First-principles data

Crystal, Space group, Case, Method, Remark, Result
CoAg7, Fmmm, -, HSE06, -, total magnetic moment per atom 0.3 μB per atom
Ti4SiC2As(11-20) surface, P-6m2, 4.6 Å thick, vdW-DF3-opt1, -, D(E) averaged from about 0.2 eV below to about 0.2 eV above E_F 0.551 states/eV per atom
ordered Ba0.5Sr0.5AgTeF, P4mm, "Pb_{Sr} defect, substitution level 1/4", HSE06, -, calculated maximum bandgap in the neighbourhood of the Fermi energy 2.075 eV; calculated HOMO-LUMO energy gap ΔE_HL 2.075 eV
PtGaS, P2_1, -, OFR2, doubtful: the gap is so narrow that the bands may be inverted, m_h* (harmonic average over directions) 0.268 m0
Y6CuSe3S2(010) surface, C2/m, 5.9 Å thick, HISS, -, electron work function 2.6 eV
TaPt(001) surface, Pmma, 5.0 Å thick, rev-vdW-DF2, -, D(E) averaged from about 0.2 eV below to about 0.2 eV above E_F 0.962 states/eV per atom
Y6CSe5, C2/m, "(010) surface, 11.9 Å film", r²SCAN+SOC, -, electron work function 2.8 eV
Sc2HfB6(10-10) surface, P6/mmm, 9.4 Å thick, PBEsol, -, D(E) averaged from about 0.2 eV below to about 0.2 eV above E_F 0.297 states/eV per atom
La5YAg4, P4/mmm, "(110) surface, 10.6 Å film", r2SCAN, -, D(E) averaged from about 0.2 eV below to about 0.2 eV above E_F 1.153 states/eV per atom
RuPtNi2Al4, P4/mmm, -, HSE06, -, D(E) averaged from about 0.4 eV below to about 0.4 eV above E_F 0.276 states/eV per atom
Fe7Co, Fm-3m, -, AM05, doubtful: it includes the strain energy of another functional's geometry, heat of formation 0.1 eV/atom
Mg6Ag2Ga, P-3m1, -, N12-SX, doubtful, D(E) averaged from about 0.4 eV below to about 0.4 eV above E_F 0.227 states/eV per atom